DFT results

r²SCAN+rVV10 gives SnMoS2Se2 [Pm] an E_f of -0.39 eV atom⁻¹. DFT-r2SCAN predicts that HfTaSi4 [P2_1/m] (remark: doubtful: it includes the strain energy of another functional's geometry) has an E_f of -0.39 eV atom⁻¹. MACE-MPA-0 (machine-learned potential) predicts that In3AlSbP3 [Pmm2] has an E_f of -0.25 eV atom⁻¹. PET-MAD-S 1.6 (machine-learned potential) predicts that InAlSe3 [R32] has an E_f of -0.76 eV atom⁻¹. PET-OMAD-S (machine-learned potential) predicts that AlCu [R-3m] has an E_f of -0.14 eV atom⁻¹. Measurements on AlCu (C2/m) find a formation enthalpy of -9.8 kcal/mol (298 K). PET-MAD-S 1.6 (machine-learned potential) predicts that Ta2WS6 [Cm] (remark: doubtful: it includes the strain energy of another functional's geometry) has an E_f of -1.12 eV atom⁻¹. MACE-MPA-0 (machine-learned potential) predicts that AgAuRe2O8 [I-4] has an E_f of -1.29 eV atom⁻¹. DFT (LDA) gives Sn3SiGe2C2 [P3m1] (remark: doubtful: it includes the strain energy of another functional's geometry) an E_f of 0.52 eV atom⁻¹. SevenNet-l3i5+D3(BJ) (machine-learned potential) predicts that Zr2GeSiO8 [Pm] has an E_f of -2.66 eV atom⁻¹. DFT (LDA) gives Ga6Te4SeS [Cm] (remark: doubtful: it includes the strain energy of another functional's geometry) an E_f of -0.39 eV atom⁻¹. PET-OMAD-S (machine-learned potential) predicts that MoSeTe [P3m1] (remark: doubtful: it includes the strain energy of another functional's geometry) has an E_f of -0.46 eV atom⁻¹. DFT-PBE gives TiAu3 [I4/mmm] an E_f of -0.30 eV atom⁻¹. PBE+SOC predicts that Cu4BrCl3 [P-43m] has an E_f of -0.38 eV atom⁻¹. PBE+D3(BJ) predicts that Hf2ZrS4Se2 [Cm] has an E_f of -1.57 eV atom⁻¹. DFT-PBE predicts that rutile VO2 [P4_2/mnm] has an E_f of -2.36 eV atom⁻¹. Measurements on VO2 (P42/mnm) find a formation enthalpy of -713 kJ/mol (tetragonal). DFT-r2SCAN predicts that TiSnS4 [Imma] (remark: doubtful: it includes the strain energy of another functional's geometry) has an E_f of -0.94 eV atom⁻¹. PBE+D3(BJ) predicts that WMoSe4 [Pmmn] has an E_f of -0.62 eV atom⁻¹. PET-OMat-S (machine-learned potential) predicts that Hf2Sn2TeS3Se4 [P1] has an E_f of -0.65 eV atom⁻¹. DFT-r2SCAN gives Al3InP4 [P-43m] an E_f of -0.64 eV atom⁻¹. revTPSS gives NaTaN2 [R-3m] (remark: doubtful: it includes the strain energy of another functional's geometry) an E_f of -0.90 eV atom⁻¹. DFT-PBE gives CaLa3Sn2 [P-3m1] an E_f of -0.59 eV atom⁻¹. DFT-PBEsol gives V2SbTeS [P2_1/m] an E_f of -0.55 eV atom⁻¹. DFT-PBE gives HfSnO4 [P2/c] an E_f of -2.50 eV atom⁻¹. DFT-PBEsol gives AlB3SbAs3 [R3m] an E_f of 0.21 eV atom⁻¹.